Calculated properties

ordered In$_{0.5}$Al$_{0.5}$P$_{0.25}$Sb$_{0.5}$As$_{0.25}$ (No. 5), fixed Ga$_{2}$Al$_{2}$PSb$_{2}$As cell by DD-RSH-CAM+SOC → theoretical E$_{g}$ (direct) 1.780 eV
CdPb5Se6 (C2/m) by DFT-HSE06 → theoretical E$_{g}$ (direct) 1.247 eV